Calculated properties

Q: What does r2SCAN+rVV10 give for a surface Si atom (bonded to Cl and 3 Si; 2.1 Å below the surface's top heavy atom; one of 9 alike) of Si(111), with one Cl on each top Si atom?
A: The Si-Cl bond distance is 2.06 Å and the bond distance R(Si–Si) is 2.35 Å.

Task: estimate the r2SCAN+rVV10 result for a Si atom (bonded to 2 Cl, and to 2 Ru of the surface) of intact adsorbed SiCl2 on bare (110) face of RuAl (surface concentration Γ = 1.00 nm⁻²) (remark: at best metastable, as a reacted form is lower).
Answer: Si-Cl bond distance 2.10 Å, r(Si_ads–Ru_surf) 2.35 Å and z coordinate relative to the highest non-hydrogen atom of the slab without adsorbate 1.8 Å